Calculated properties

compound  space group  case  functional  surface formation energy [J/m^2]
Li3Ir3In2  P-4m2  (211) surface  r2SCAN+rVV10  1.4
Ge2Te2Se (151)  #36  -  r2SCAN+rVV10  0.4
TiSi (titanium silicide)  #63  (001)-oriented surface  r2SCAN  2.0
V4Mo3Tc  Pmmm  (121) surface  r2SCAN  2.9